Computed values

Formula & Symmetry & System & Method & Remark & Result \\
\hline
reaction Zr(CH3)2Cp2(g) + 2 SiH4(g) → ZrSi2(s) + 6 C2H4(g) & - & - & r²SCAN+rVV10//rev-vdW-DF2 & this method missed its lab check, putting depositions too far uphill & electronic reaction energy 1.14 eV; reaction free energy with each gas at 1 bar (200 °C) -0.79 eV; reaction free energy with each gas at 1 bar (300 °C) -1.27 eV; reaction free energy with each gas at 1 bar (400 °C) -1.73 eV \\
layered hexagonal phase of AlN containing strontium at 4.17% and hafnium at 4.17% of the cation sites, constrained to stay flat & - & relaxed lattice parameters and positions (zero stress), one Al$_{44}$Sr$_{2}$Hf$_{2}$N$_{48}$ SQS, no configurational averaging & DFT-PBEsol & not checked against measurements & lattice constant a 3.357 Å; lattice constant c 4.239 Å \\
polar orthorhombic (Pca21) Hf0.5Zr0.5O2 with Sr on 3.12% of the cation sites and W on 3.12% of the cation sites & - & stress-free, one quasi-random Hf15Zr15SrWO64 cell, lowest unconstrained path found for polarization reversal in 32 formula units & r²SCAN+rVV10 & not checked against measurements; its saddle is one of uniform reversal & switching barrier 31.1 meV per formula unit \\
cristobalite-like GeSe2 & I-42d & F on Se's site & DFT-HSE06 & a charge may not be stable; this method missed its lab check & lowest stable charge -3 e \\
β-Si3N4(0001) with 6.0 Si-H and 6.0 NH per nm² & - & one impact of a neutral 50 eV Ar atom, incident along the normal, on a line that passes 0.10 Å from H 0.6 Å above the top and 0.53 Å from N 0.2 Å below the top, slab at 0 K & DFT-r2SCAN & not checked against measurements; a longer run might end differently; one trajectory, not a mean & lasting energy change (of the relaxed slab and whatever left it, at rest, over the untouched slab and the free projectile) 9.76 eV \\
monoclinic HfO2 & P21/c & W on Hf's site next to Y on Hf's site, charge 0, spin 1/2, about C1 symmetry, nucleus: O with 1 W at 1.96 Å, 1 Hf at 2.04 Å and 1 Y at 2.19 Å, 1.96 Å from the atom with the most spin & DFT-HSE06 & - & principal ¹⁷O hyperfine value (smallest in size) 5.67 MHz; principal ¹⁷O hyperfine value (middle in size) 6.50 MHz; principal ¹⁷O hyperfine value (largest in size) -6.79 MHz; core-polarization part of the isotropic ¹⁷O hyperfine coupling 1.19 MHz \\
a-In$_{2}$O$_{3}$ & - & In atom (with a share of the trapped electrons; neighbours O at 2.12, 2.13, 2.19 and 2.38 Å; nearest metal In at 2.77 Å; 4.03 Å from the defect) at interstitial H (charge -1; as a hydroxyl; nearest metals In at 2.7 Å, In at 2.8 Å, In at 2.9 Å, In at 3.2 Å and In at 3.7 Å) & HSE06 on r²SCAN geometries & such values missed their lab check, which had only other elements; a learned potential made the glass; metals trap two of the electrons, and in HSE06 such forms are almost never as stable as charge +1 & quadrupole coupling C_Q of ¹¹⁵In -322 MHz; field-gradient asymmetry η 0.20 \\
interstitial O near the interfaces of SiO$_{2}$ on 4H-SiC(0001) and (000-1) & - & 4.6 Å inside 4H-SiC at interface 1 with SiO$_{2}$ (Si face, (0001)), bonds to 1 C plus 1 Si in the 0 charge state and to 3 Si in the -2 charge state & DFT-HSE06 & one site in one model; a charge may be bound only by the small cell; this method missed its lab check & effective correlation energy U (charge -1) -1.11 eV \\
HfO$_{2}$/SiO$_{2}$/strained-Si$_{0.5}$Ge$_{0.5}$(001) stack (Si in-plane lattice parameter) & - & Si atom (bonded to 1 H at 1.63 Å, 3 Ge at 2.36 to 2.53 Å and 1 Si at 2.37 Å; bonded to the added H; 6.2 Å into the Si0.5Ge0.5 from the Si0.5Ge0.5/SiO2 interface at the channel's upper face) at interstitial H (charge -1; 7.2 Å into the Si0.5Ge0.5 from the Si0.5Ge0.5/SiO2 interface at the channel's upper face) in a stack & PBEsol ΔSCF on HSE06 geometries & atoms' shifts narrowly missed their lab check; one small model of the interface; the alloy is an ordered stand-in; the frozen core made Si's shifts 12% too large in test molecules & core-level Si 2p binding-energy shift (relative to the same atom without the defect) -0.36 eV; initial-state part of the Si 2p shift (relative to the same atom without the defect) -0.40 eV; final-state (screening) part of the Si 2p shift (relative to the same atom without the defect) 0.04 eV \\
CH$_{3}$C(CH$_{3}$)NH_ads → CH$_{3}$C(CH$_{3}$)N_ads + H_ads on aluminum-terminated Ni$_{2}$Al$_{3}$(10$\bar{1}$1) & - & - & harmonic transition-state theory on optB88-vdW//rev-vdW-DF2 & the same calculation in rev-vdW-DF2 missed its lab check on barriers; the surface itself rearranges & log10 of the forward rate constant in s⁻¹ (200 °C) -1.2; log10 of the forward rate constant in s⁻¹ (300 °C) 1.4; log10 of the forward rate constant in s⁻¹ (400 °C) 3.2; log10 of the backward rate constant in s⁻¹ (300 °C, per site at unit coverages) -1.7; log10 of the reaction probability per collision from the gas (300 °C) 0.0 \\
H interstitial near the amorphous HfO$_{2}$/monolayer MoS$_{2}$ interface & - & depth of 0.5 Å in amorphous HfO$_{2}$ from interface 2, 1 O neighbor(s) in charge state +1, 1 S neighbor(s) in charge state -1 & HISS & one site in one model; shallow levels aren't counted & stable charge across the gap of monolayer MoS2 1 e \\
non-crystalline Ga-Zn oxide of metal composition Ga:Zn = 1:1 & - & O atom (of a hydroxyl; neighbours Ga at 1.86 Å (which has 4 O), Zn at 1.95 Å (4 O); H at 0.973 Å; 0.97 Å from the defect) at interstitial H (charge +1; as a hydroxyl; nearest metals Ga at 2.4 Å, Zn at 2.6 Å, Zn at 2.9 Å, Ga at 3.2 Å and Zn at 3.2 Å) & DFT-r2SCAN & not checked against measurements; a learned potential made the glass; includes a lasting rearrangement of the glass; without the cell's charged background, about 0.2 eV higher per unit of positive charge; with the core hole its sign may differ & initial-state O 1s binding-energy shift (relative to its element's mean in the defect-free film) 0.94 eV; initial-state O 1s binding-energy shift (relative to the same atom without the defect) 0.96 eV \\
HfO$_{2}$:Y,Ti (antipolar Pbca, Y = 12.5% of cations, Ti = 6.25% of cations, compensating V_O = 3.12% of O sites) & - & relaxed lattice parameters and positions (zero stress), one Hf$_{26}$Y$_{4}$Ti$_{2}$O$_{62}$ SQS, no configurational averaging & r²SCAN+rVV10 & - & volume per cation site 33.51 Å³ \\
reaction SiH3N(CH3)2* → N(CH3)2* + SiH3* on Si-terminated CoSi2(111) precovered with 3.4 acac per nm² & - & 1.49 nm² cell, acac: acetylacetonate & optB88-vdW//rev-vdW-DF2 & the same calculation in rev-vdW-DF2 missed its lab check on clean surfaces' barriers; the layer has a lower arrangement that the search missed; the surface itself rearranges; counts from the reactant's rearranged layer; the top may be too high, as its layer is in a higher form than the reactant's & energy of the transition state relative to the gas-phase reactant 1.23 eV \\
gas-phase dissociative ionization e⁻ + Hf(OMe)4(NMe3) → Hf(OMe)4⁺ + NMe3 + 2 e⁻ & - & - & ωB97M-V//ωB97X-D3(BJ) & not checked against measurements & thermochemical threshold energy at 0 K 9.93 eV \\
ZnTe & F-43m & Sb on Te's site, charge -1, no free-carrier scattering, 1e20 defects/cm³ & r²SCAN + T-matrix and Boltzmann transport & this method missed its lab check on dopants that give free carriers; the defect's scattering is probably a little low; the change in the bonds probably reaches beyond the atoms calculated & lattice thermal conductivity at 300 K (free paths limited by boundaries to 20 nm) 2.92 W/(m K); lattice thermal conductivity at 300 K (free paths limited by boundaries to 100 nm) 6.28 W/(m K); lattice thermal conductivity at 300 K (free paths limited by boundaries to 1000 nm) 12.3 W/(m K) \\
AlN(10$\bar{1}$0) slab with a single H adsorbed on every top-layer N and a single NH$_{2}$ on every top-layer Al & - & band of the N-C stretch of CH2 bonded to C and N (mixed with the N-C stretch of CH3 bonded to N; 2 modes per cell) at the reacting site after the step N-H* + Hf(NEtMe)4 → N-Hf(NEtMe)3* + HNEtMe, lateral cell size 0.9 nm² & rev-vdW-DF2 & the product may have lower forms & mean length of the stretching bonds 1.458 Å \\
β-Ga$_{2}$O$_{3}$($\bar{2}$01) capped with amorphous Al$_{2}$O$_{3}$ & - & O vacancy (charge 0; 2.6 Å into the amorphous Al2O3 from the interface; nearest its centre are Al at 1.5 Å, Al at 1.8 Å and Al at 1.9 Å) in a stack & PBEsol on HSE06 geometries & atoms' shifts narrowly missed their lab check; one small model of the interface; the glass has partly ordered & initial-state Al 2p binding-energy shift caused by the defect (one atom 1.5 Å from the defect's centre) 0.00 eV; initial-state Al 2p binding-energy shift caused by the defect (one atom 1.8 Å from the defect's centre) 0.22 eV; initial-state Al 2p binding-energy shift caused by the defect (one atom 1.9 Å from the defect's centre) 0.32 eV; initial-state O 1s binding-energy shift caused by the defect (one atom 2.3 Å from the defect's centre) 0.44 eV; initial-state O 1s binding-energy shift caused by the defect (one atom 2.7 Å from the defect's centre, the 3rd highest in value of 3 sorts there) -0.08 eV; initial-state O 1s binding-energy shift caused by the defect (one atom 2.7 Å from the defect's centre, the 2nd highest in value of 3 sorts there) 0.19 eV \\
elementary reaction Al(C$_{2}$H$_{5}$)$_{3}$F(ads) + ZrF$_{3}$(ads) → Al(C$_{2}$H$_{5}$)$_{2}$F(ads) + Zr(C$_{2}$H$_{5}$)F$_{3}$(ads) on the Al-terminated (110) surface of ZrAl$_{3}$ (D0_23) & - & - & harmonic transition-state theory on r²SCAN+rVV10//rev-vdW-DF2 & the same calculation in rev-vdW-DF2 missed its lab check on barriers; the path's real top is probably higher; only an estimate, as no saddle converged & log10 of the forward rate constant in s⁻¹ (200 °C, per site at unit coverages) 11.4; log10 of the forward rate constant in s⁻¹ (300 °C, per site at unit coverages) 11.6; log10 of the forward rate constant in s⁻¹ (400 °C, per site at unit coverages) 11.8; log10 of the backward rate constant in s⁻¹ (300 °C, per site at unit coverages) 3.3 \\
amorphous phase of In-Ga-Zn-O with 5:1:6 cation stoichiometry & - & O atom (neighbours Zn at 1.96 Å (which has 4 O), Zn at 2.02 Å (4 O), Zn at 2.08 Å (3 O), In at 2.26 Å (6 O); 2.35 Å from the defect) at an O vacancy (charge 0; the missing O was bonded to 4 Zn; nearest metals Zn at 1.6 Å, Zn at 1.6 Å, Zn at 1.7 Å, Zn at 2.1 Å and Ga at 3.5 Å) & r²SCAN ΔSCF & not checked against measurements; a learned potential made the glass & core-level O 1s binding-energy shift (relative to its element's mean in the defect-free film) 0.04 eV \\
ordered Mg$_{0.5}$Zn$_{0.5}$O & Pmc2$_{1}$ & Co-on-Zn substitution, alloy with ordered site occupancies & DD-RSH-CAM & a charge may not be stable; a further charge may be stable; this method missed its lab check & highest stable charge 2 e \\
amorphous phase of In-Ga-Zn-O with 1:3:6 cation stoichiometry & - & 7 In atoms, quenched structure 5, no defects & HSE06 on r²SCAN geometries & such values missed their lab check, which had only other elements; a learned potential made the glass & mean size of the quadrupole coupling C_Q of ¹¹⁵In (over all) 217 MHz; mean size of the quadrupole coupling C_Q of ¹¹⁵In (over the 3 bonded to 5 O) 218 MHz; mean size of the quadrupole coupling C_Q of ¹¹⁵In (over the 4 bonded to 6 O) 216 MHz \\
a rearranged form of amorphous SiO2 with free OH, after adsorbing 5.5 HF per nm² & - & 1.45 nm² cell & RPBE//r²SCAN+rVV10 & a rebuilt layer, which a real surface needn't reach; one patch of a glass that a learned potential made & shift of the vacuum level from the unmodified surface (against the potential deep in the slab) 0.55 eV \\
N-terminated ε-TaN(10$\bar{1}$1) with Zn in place of one N atom 2.4 Å below the surface & - & - & RPBE on rescaled rev-vdW-DF2 geometries & the same calculation in rev-vdW-DF2 missed its lab check on pure metals & substitution energy (Zn taken from solid Zn, N returned to gaseous NH3 minus 3/2 H2) 5.95 eV; segregation energy (from the like site 4.8 Å deep, negative if this site is favored) -0.88 eV \\
H$_{3}$PO$_{4}$-aided attack of water that breaks the Ge–Ge bond of the Ge cluster model Ge(GeH$_{3}$)$_{3}$-GeH$_{3}$ in the aqueous phase & - & 3 more waters included explicitly, 1 mol dm⁻³ etchant, proceeds directly with no adduct & PBE0-D3(BJ)/SMD//B3LYP-D4 & this method missed its lab check & Gibbs energy of the reactant complex relative to the separated reactants (25 °C) 24.1 kJ/mol; Gibbs energy of the first transition state relative to the separated reactants (Ge-O forms and Ge-Ge breaks, 25 °C) 181.5 kJ/mol; Gibbs energy of the intermediate relative to the separated reactants (with the bond broken and a new group on the center, 25 °C) 166.9 kJ/mol \\
W at the fcc Ir Σ9 (221)[1$\bar{1}$0] symmetric tilt GB & - & solute concentration at the boundary of 1 atom/0.89 nm² & RPBE & the same calculation in r2SCAN missed its lab check & segregation energy from a substitutional site in bulk Ir (negative if bound) (most stable site) -0.19 eV \\
gallium(III) nitride (GaN) & - & complex formed by a Ca-on-Ga substitution and a Mn-on-Ga substitution, total magnetic moment 4 μB for q = -1 and 5 μB for q = -2 & DFT-HSE06 & the pair isn't bound at some charges; such barriers missed their lab check, and real ones can be far lower & classical capture barrier from the configuration-coordinate curves (electron capture at charge -1) 0.00 eV; Marcus capture barrier (electron capture at charge -1) 0.00 eV; Marcus capture barrier (hole capture at charge -2) 0.99 eV \\
non-crystalline In-Zn oxide of metal composition In:Zn = 1:3 & - & O atom (bonded to 2 In and 2 Zn; 3.19 Å from the defect) at an O vacancy with one H 3.5 Å away (charge -1; as H on metal; the missing O was bonded to 1 In and 3 Zn; the metals nearest to the vacant site are Zn at 1.5 Å, Zn at 2.0 Å, Zn at 2.1 Å, In at 2.1 Å and In at 3.5 Å) & DFT-r2SCAN & not checked against measurements; a learned potential made the glass; it may ionize in a larger cell; metals trap two of the electrons, and in HSE06 such forms are almost never as stable as charge +1; without the cell's charged background, about 0.2 eV higher per unit of positive charge; with the core hole its sign may differ & initial-state O 1s binding-energy shift (relative to its element's mean in the defect-free film) -0.28 eV; initial-state O 1s binding-energy shift (relative to the same atom without the defect) 0.01 eV \\
amorphous phase of In-Ga-Zn-O with 2:1:2 cation stoichiometry & - & Zn atom (bonded to 4 O; 2.67 Å from the defect) at an O vacancy holding two H (charge +2; as one H on metal and a hydroxyl; the missing O was bonded to 2 In and 1 Zn; nearest metals In at 1.8 Å, Zn at 2.5 Å, Zn at 2.7 Å, In at 2.8 Å and Zn at 3.2 Å) & DFT-r2SCAN & such values missed their lab check; a learned potential made the glass; the structure isn't a minimum in HSE06; includes a lasting rearrangement of the glass & quadrupole coupling C_Q of ⁶⁷Zn -18.4 MHz; field-gradient asymmetry η 0.62 \\
the reaction Ru(CH2CHCHCH2)(PhEt)* → Ru(CH2CHCHCH2)* + PhEt* on Ru(0001) precovered with 3.8 NH per nm² & - & 1.59 nm² cell, PhEt: ethylbenzene & r²SCAN+rVV10//rev-vdW-DF2 & the same calculation in rev-vdW-DF2 missed its lab check on clean surfaces' barriers; a bond is so stretched that an adsorbate may be little more than its pieces & activation barrier from the adsorbed reactant 0.27 eV \\
Si$_{2}$N$_{2}$O (amorphous) & - & reaction Si-N + CH3OH → Si-OCH3 + H-N of one molecule with one Si-N bond, a single typical 1.72 Å bond between the attacked Si (bound to 4 N) and the leaving N (bound to 3 Si, angles to the bond 118° and 128°) & PBE0-D3(BJ) on r²SCAN+rVV10 geometries & a learned potential made the glass; the attacked bond doesn't fully break & computed gap of the cell at Γ (at the transition state) 5.02 eV; computed gap of the cell at Γ (in the product) 5.02 eV \\
TiO$_{2}$-terminated tetragonal SrTiO$_{3}$(001), initially clean, with 2.5 HBr nm⁻² adsorbed & - & lateral cell area of 1.21 nm² & r²SCAN+rVV10 & a rebuilt layer, which a real surface needn't reach; from a provisional projection & mean Br-Ti ICOHP (added Br bonded to 1 Ti) -3.55 eV; mean Br-Ti bond order ICOBI (added Br bonded to 1 Ti) 0.75 \\